First-principles data

We ran HISS on the (0 1 0) surface plane of RhAsS (space group Pca21) (film thickness 17.3 Å) and found that its conduction band minimum below the vacuum level is 4.5 eV.
When a sheet of PbSnTe2 (space group Amm2) (3 layers) is calculated with DFT (LDA) (remark: doubtful), the conduction band minimum below the vacuum level is 3.5 eV.
When the (1 0 0) surface plane of BaZrWN4 (space group P21/m) (film thickness 10.9 Å) is calculated with mTASK, the conduction band minimum below the vacuum level is 1.5 eV.
We ran HISS+SOC on a two-dimensional structure of ordered W0.4Mo0.6S1.2Se0.8 (space group Cm) (1 monolayer) and found that its conduction band minimum below the vacuum level is 4.1 eV.
When the (1 0 0) surface plane of Pb3SSeTe (space group C2/m) (film thickness 19.5 Å) is calculated with DFT (r2SCAN), the conduction band minimum below the vacuum level is 3.9 eV.
When the (010) surface of TiWO5 (space group Cm) (3.8 Å film) is calculated with DFT (PBEsol), the conduction band minimum below the vacuum level is 4.3 eV.
When the (0 1 0) surface plane of ordered BeHg0.5Zn0.5Se2 (space group Cm) (film thickness 7.7 Å) is calculated with DFT (PBEsol), the conduction band minimum below the vacuum level is 3.9 eV.
When the (0 1 0) surface plane of BaScAuSe3 (space group P21/m) (film thickness 6.1 Å) is calculated with DFT (LDA), the conduction band minimum below the vacuum level is 3.8 eV.
When the (1 0 0) surface plane of In2GaAs2Sb (space group I-4m2) (film thickness 6.4 Å) is calculated with DFT (r2SCAN), the conduction band minimum below the vacuum level is 4.5 eV.
When the (0 1 0) surface plane of Ag2HgGeSSe3 (space group Cm) (film thickness 16.6 Å) is calculated with DFT (LDA), the conduction band minimum below the vacuum level is 5.5 eV.
We ran DFT (LDA) on the (11-20) surface plane of ordered Hg0.5Zn0.5S (space group R3m) (film thickness 4.0 Å) and found that its conduction band minimum below the vacuum level is 3.9 eV.
When the (110) surface of Y3CuO6 (space group P-1) (5.8 Å film) is calculated with r2SCAN+D3(BJ), the conduction band minimum below the vacuum level is 4.6 eV.